single platinum adatom at an A-type step, with its square microfacet, on Ti(0001)
functional: DFT (PBEsol)
remark: the program warned about an electronic state
total-energy difference, adatom at the base of the step minus adatom on the terrace: -0.446 eV

isolated W(ads) at step B (triangular microfacet) of Re(0001)
functional: DFT (PBEsol)
total-energy difference, adatom at the base of the step minus adatom on the terrace: -0.985 eV

single molybdenum adatom at an A-type step, with its square microfacet, on Ag(111)
functional: r2SCAN+rVV10
remark: the adatom is metastable, as it's lower once it enters or rearranges the surface
total-energy difference, adatom at the base of the step minus adatom on the terrace: -0.677 eV

isolated Ti(ads) at step B (triangular microfacet) of Cu(111)
functional: RPBE
total-energy difference, adatom at the base of the step minus adatom on the terrace: -0.771 eV

single Ag adatom at a close-packed step of fcc Co(100)
functional: RPBE
total-energy difference, adatom at the base of the step minus adatom on the terrace: -0.241 eV

single chromium adatom at an A-type step, with its square microfacet, on Ru(0001)
functional: DFT (PBEsol)
remark: functionals disagree on its spin
total-energy difference, adatom at the base of the step minus adatom on the terrace: -0.981 eV

isolated Al(ads) at step B (triangular microfacet) of Rh(111)
functional: DFT (PBEsol)
total-energy difference, adatom at the base of the step minus adatom on the terrace: -0.927 eV